- isolated neutral He–Al atom pair, lowest-energy spin-unrestricted solution found: scalar-relativistic r2SCAN ⟨S²⟩ at 0.6 Å 0.78, ⟨S²⟩ at 0.7 Å 0.78, ⟨S²⟩ at 0.8 Å 0.77, ⟨S²⟩ at 0.9 Å 0.77, ⟨S²⟩ at 1 Å 0.77, ⟨S²⟩ at 1.1 Å 0.77
- Si DB with N_2O backbonding near the Si4O5N2/Si(001) interface, 1.9 Å into the amorphous Si4O5N2 from interface 1, total charge 0, reaction: Si-H + NH3 → Si-NH2 + H2: r²SCAN (remark: one path at one site in one model; a route with other bond changes is lower; an end point may not be fully relaxed; more than one step, with one saddle converged; the path dips below its start; not checked against measurements) E_a,fwd 2.43 eV
- wurtzite BeO, Mg-on-Be substitution: DD-RSH-CAM (remark: the carriers may be the host's own; the host's gap may be too wide) trap level E_t − E_v (0/-2) 10.53 eV, trap depth E_c − E_t (0/-2) 1.15 eV
- non-crystalline In–Ga–Zn oxide with [In]:[Ga]:[Zn] = 4:2:3, O atom (bonded to 3 In at 2.08 to 2.15 Å), pristine structure from quench run 1: LAK on r2SCAN geometries (remark: such values missed their lab check; a learned potential made the glass) C_Q (e²qQ/h) of ¹⁷O 5.72 MHz